{"compound": "intermediate formed when TiBr₄ undergoes gas-phase ligand exchange with BCl₃ to yield TiBr₃Cl and BBrCl₂", "system": "singlet spin state, old bonds retained alongside the new", "method": "PBE0-D3(BJ)//ωB97X-D3(BJ)", "remark": "not checked against measurements", "enthalpy at 298 K relative to the separated reactants [kJ/mol]": 29.6}
{"compound": "reactant complex of the gas-phase protolysis Pt(acac)2 + N2H4 → Pt(NH2NH)(acac) + Hacac", "system": "singlet; Hacac: acetylacetone (enol), acac: acetylacetonate", "method": "PW6B95-D3(BJ)//ωB97X-D3(BJ)", "remark": "not checked against measurements", "enthalpy at 298 K relative to the separated reactants [kJ/mol]": -24.2}
{"compound": "intermediate of the gas-phase ligand exchange CoCp(CO)2 + AlH3 → CoH(CO)2 + AlH2Cp", "system": "singlet spin state, old bonds retained alongside the new", "method": "PBE0-D3(BJ)//ωB97X-D3(BJ)", "remark": "not checked against measurements", "enthalpy at 298 K relative to the separated reactants [kJ/mol]": -9.4}
{"compound": "product complex (PC) for the abstraction TaCl₅(g) + SiH₃(g) → TaCl₄(g) + SiH₃Cl(g)", "system": "spin multiplicity 2", "method": "r2SCAN-D4//ωB97X-D3(BJ)", "remark": "not checked against measurements; strong spin-orbit coupling is left out", "enthalpy at 298 K relative to the separated reactants [kJ/mol]": -90.7}
{"compound": "product complex of the gas-phase ligand exchange Pt(MeCp)(CH3)3 + AlH(CH3)2 → PtH(MeCp)(CH3)2 + Al(CH3)3", "system": "singlet state", "method": "ωB97M-V//ωB97X-D3(BJ)", "remark": "not checked against measurements", "enthalpy at 298 K relative to the separated reactants [kJ/mol]": -101.9}
{"compound": "association complex formed by WOCl₄ and AlH(CH₃)₂ in the gas phase before they exchange ligands to yield WH(O)Cl₃ and Al(CH₃)₂Cl", "system": "singlet state", "method": "r2SCAN-D4//ωB97X-D3(BJ)", "remark": "not checked against measurements", "enthalpy at 298 K relative to the separated reactants [kJ/mol]": -110.7}
{"compound": "product complex of the gas-phase reaction Hf(CH3O)(MeCp)2(CH3) + Si(NH2)4 → Hf(CH3O)(MeCp)2(NH2) + Si(CH3)(NH2)3", "system": "singlet; second reactant: a molecular model of an amino group; surface modeled: silicon nitride", "method": "r2SCAN-D4//ωB97X-D3(BJ)", "remark": "not checked against measurements", "enthalpy at 298 K relative to the separated reactants [kJ/mol]": -46.4}
{"compound": "pre-reaction complex of the gas-phase protolysis MoCl₄ + HN(CH₃)₂ → Mo(N(CH₃)₂)Cl₃ + HCl", "system": "in the S = 1 spin state", "method": "ωB97M-V//ωB97X-D3(BJ)", "remark": "not checked against measurements", "enthalpy at 298 K relative to the separated reactants [kJ/mol]": -123.5}